Computed values

At the LAK level, Ta2NbVO10 (space group Pm) (remark: doubtful: it includes the strain energy of another functional's geometry) shows an energy of mixing from Ta3NbO10 and NbV3O10 in the Pm structure of 13.39 meV/atom. According to revPBE, NiCuSi(110) (space group F-43m, #216) (slab thickness = 3.8 Å) has a surface energy of 1.3 J/m². According to GGA-PBEsol, Se substituting for Te in beta-Ag2Te (space group P21/c) (1 in 8) has a lattice constant a of 7.803 Å, a lattice constant b of 4.380 Å, a lattice constant c of 8.918 Å, a mean distance from the doped site to its 8 nearest neighbours of 2.842 Å and a change in volume per atom of -1.405 %. At the MACE-MPA-0 (machine-learned potential) level, BPS2O2 (space group C2) shows a formation energy of -1.2 eV per atom. According to GGA-PBE, MoGeSi(010) (space group P21/m, #11) (slab thickness = 5.1 Å) has a density of states within about 0.2 eV of the Fermi level of 0.588 states/eV per atom. At the WC level, L12 Cu3Au (space group Pm-3m) shows a density of states within about 0.2 eV of the Fermi level of 0.285 states/eV per atom and a mean Fermi velocity of 8.925 10⁵ m/s. At the PBE+D3(BJ) level, PdTaNbS6 (space group Cm, #8) shows a density of states within about 0.2 eV of the Fermi level of 0.162 states/eV per atom. According to LAK, the (110) surface of MgCrO4 (space group I41/amd) (9.4 Å film) (remark: doubtful) has a calculated smallest direct gap of 2.089 eV.